formula, case, theory, remark, mean O-Ga ICOHP for added O bonded to 3 Ga [eV], "mean ICOBI per O–Ga bond, added O with 3 Ga neighbors"
"initially bare GaAs(110), after adsorbing 0.7 O per nm²", 1.35 nm² cell, r2SCAN+rVV10, "a rebuilt layer, which a real surface needn't reach; from a provisional projection", -4.76, 0.59